DFT results

hydroxylated β-Ga2O3(010), with 5.8 terminal OH and 5.8 bridging OH per nm², surface Ga atom (bonded to 5 O, and to O of the adsorbate; 1.8 Å below the adsorbate-free surface's top heavy atom) beside reacted acetylacetone (enol) (split into C5H7O2 (on Ga) and H (on O)), coverage 0.73 per nm² by HSE06 ΔSCF on r²SCAN+rVV10 geometries (remark: its lab check passed, but had no case like this; its calibration, in a metal, may not carry over; other products may be lower) -> core-level Ga 2p3/2 binding energy (from the vacuum level of the adsorbate-free surface, calibrated to one measured line) 1122.53 eV